Computed values

compound & symmetry & system & method & remark & result \\
\hline
gaseous Zr(OH)2 & - & name: dihydroxozirconium & binary-encounter-Bethe (BEB) theory on G0W0 levels//ωB97X-D3(BJ) & not checked against measurements; a ground state's spin is unsure & total electron-impact ionization cross section at 50 eV 9.92 Å²; total electron-impact ionization cross section at 70 eV 10.3 Å²; total electron-impact ionization cross section at 100 eV 10.0 Å²; total electron-impact ionization cross section at 200 eV 8.02 Å²; total electron-impact ionization cross section at 500 eV 4.79 Å²; total electron-impact ionization cross section at 1000 eV 2.93 Å² \\
wurtzite AlN & P63mc & Mg on Al's site next to Zr on Al's site, in its lowest form at each charge & HSE06 & not checked against measurements & Ω_rel at q = 0 12.5 Å^3; rate of change of formation energy with (001) in-plane biaxial tensile strain at charge 0 -348 meV/%; strain derivative of the defect formation energy for uniaxial stress along [100] (tensile strain positive), charge state 0, minimum over defect orientations -132 meV/%; rate of change of the formation energy with uniaxial-stress tensile strain along [100], q = 0, highest value over orientations -119 meV/% \\
HfF3-OHf(OH)3 cluster model of HfO2 at the first transition state of hafnium–oxygen bond scission by HF2⁻ in water & - & 3 further explicit waters, etchant at 1 mol/L, a path on which the metal first binds the new group; at this point: Hf-F forms and H transfer & ωB97M-V/SMD//B3LYP-D4 & - & Hf-O WBO (bond to leaving group) 0.51; IAO-derived charge of the hafnium center 1.90 e; partial charge on the leaving oxygen from intrinsic atomic orbital analysis -0.82 e; Hf-F WBO (bond being formed) 0.05 \\
gas-phase formation of SnH3Cl and SiH3Cl from SnH2Cl2 and SiH4 via ligand exchange & - & - & PW6B95-D3(BJ)//ωB97X-D3(BJ) & not checked against measurements & ΔH‡(298 K) relative to separated reactants on the singlet surface 125.5 kJ/mol \\
molybdenum mononitride & #62 & O in an interstitial position (O_i), ground-state site, kick-out geometry with O on the N site, O neighbors: 6 Mo and 4 N, matrix N shifted off-lattice, O source gas: O2 & PBEsol on rescaled r²SCAN geometries & not checked against measurements; the defect's cell may have distorted, which slightly raises its energy; the lowest interstitial has a host atom off its site, which may take a high barrier to reach; in the undisturbed crystal it would dissolve less, bind to vacancies much more strongly and perhaps move faster & solution energy without ZPE correction 1.25 eV; zero-point-corrected dissolution energy (zero-point term from r²SCAN) 1.27 eV \\
cubic Y2O3 & - & Mn-on-Y substitution, charge -1, spin 5/2, on the Y site with 6 O at a mean 2.28 Å, about S6 symmetry, nucleus: Mn with 6 O at 2.30 Å, part of the defect and with the most spin & r²SCAN on HSE06 geometries & transition-metal guests' couplings missed their lab check; the orbital term is left out, and may be large & isotropic hyperfine constant a of ⁵⁵Mn -128 MHz; A_aniso(⁵⁵Mn) (A∥ = A_iso + 2A_aniso) -1.75 MHz \\
elementary step Co(CO)3(NO)* → Co(CO)3* + NO* on CoSi(100) (Co/Si termination) precovered with 5.1 CH3 per nm² & - & 1.17 nm² surface supercell & RPBE//rev-vdW-DF2 & the surface itself rearranges; the layer rearranges into a higher form than its reference, and a lower one may exist; an adsorbed state may be short-lived; the barrier may be too high, as the path starts above the reactants' lowest state; the saddle has no imaginary mode on a rigid slab; further bonds break past the saddle; the reactant is unbound in this method, so this means little & barrier height from the adsorbed reactant to the transition state 0.29 eV \\
interstitial O in amorphous Ga-Zn oxide (Ga:Zn = 2:1) & - & at a site where it rests at charge 0 as a peroxide ion, with O bonded to Ga at 1.95 Å, Zn at 2.03 Å, Ga at 2.03 Å, and O bonded to Ga at 1.99 Å, Zn at 2.22 Å, Fermi level at the conduction band minimum, against ½O2 & HSE06 & a learned potential made the glass; not checked against measurements, and a related check on crystals missed; one site in one model; includes a lasting rearrangement of the glass & defect formation energy E^f[X^q] for q = -2 -2.07 eV \\
SiO2/Si(111) stack & - & O atom (bonded to 2 Si at 1.63 to 1.66 Å with an angle of 137°; 3.3 Å from the defect's centre; 0.8 Å into the amorphous SiO2 from the interface) at interstitial H (charge 0; spin moment 1 μB; 2.0 Å into the amorphous SiO2 from the interface) in a stack & HSE06 ΔSCF & atoms' shifts narrowly missed their lab check; one small model of the interface; the mean of any spin-split line; a bond of the stack has broken & defect-induced shift in the O 1s binding energy of the same atom 0.01 eV \\
extra O atom at an interstitial site near the amorphous HfO2/amorphous Al2O3 interface & - & a-HfO2 side, 4.4 Å from interface 2, nearest neighbors 1 Hf and 2 O (q = +2), 3 Hf (q = -2) & HSE06 & one site in one model; this method missed its lab check & effective correlation energy U_eff at charge state +1 0.78 eV \\
interstitial H near SiO2-covered polar faces of Al0.25Ga0.75N & - & amorphous SiO2 side of interface 2, 3.6 Å in, Al0.25Ga0.75N N face (000-1), bonds to 1 O when q = +1, to 1 Ga when q = -1 & HISS & one site in one model; includes a wider rearrangement of the stack; the same calculation in HSE06 missed its lab check & (+1/-1) charge transition level above the VBM of Al0.25Ga0.75N 3.78 eV \\
iridium monosilicide & #62 & migration of the Li interstitial, short axis b, intermediate axis a, long axis c & r2SCAN & - & Bader charge on Li at the saddle point 0.83 e; magnetic moment of Li at the transition state 0 μB; V_rel (saddle point) 10.9 Å^3; closest Li-Si contact in the saddle-point configuration 2.20 Å; closest Li-Ir contact in the saddle-point configuration 2.33 Å \\
WC & P-6m2 & B trapped at a vacancy of C, B next to 6 W and 2 C, including the vacancy's formation, B taken from B2H6 with release of H2, removed C referred to the pure element & r²SCAN+rVV10 on rescaled r²SCAN geometries & not checked against measurements & solution energy without ZPE correction 0.85 eV; zero-point-corrected dissolution energy (zero-point term from r²SCAN) 0.54 eV \\
InAl3P4 & #215 & Nb incorporated on the Al sublattice (Nb_Al), chemically ordered alloy & DD-RSH-CAM & - & lowest charge state that is stable -1 e \\
a 6-layer stack of MoS2 in AbA CaC AbA BcB AbA BcB stacking & - & sites lettered from the bottom, anions in capitals & rev-vdW-DF2 & not checked against measurements & vdW gap d_vdW between layers 1 and 2 from the bottom (atomic plane to atomic plane) 3.017 Å; vdW gap d_vdW between layers 2 and 3 from the bottom (atomic plane to atomic plane) 3.016 Å; vdW gap d_vdW between layers 3 and 4 from the bottom (atomic plane to atomic plane) 3.014 Å; vdW gap d_vdW between layers 4 and 5 from the bottom (atomic plane to atomic plane) 3.016 Å; vdW gap d_vdW between layers 5 and 6 from the bottom (atomic plane to atomic plane) 3.017 Å \\
adsorbate-free Pt(111) & - & reaction WCl5 → WCl4* + Cl* (dissociative adsorption), surface cell area 1.07 nm² & r²SCAN+rVV10 & its electronic state is in doubt & ZPE(TS) − ZPE(adsorbed state) -0.01 eV; ΔE_ZPE of the TS with respect to the separated reactants 0.01 eV; change in zero-point energy on adsorption, before reaction 0.03 eV; zero-point energy correction to the reaction energy from the separated reactants to the product 0.02 eV \\